First-principles data

formula, symmetry, system, method, change of the net moment by a vacancy [μB]
Al2Au2Hf3NiSn, No. 44, neutral nickel monovacancy, GGA-PBEsol, 0.00
BaGeN2, No. 64, neutral germanium monovacancy, r²SCAN, 0.00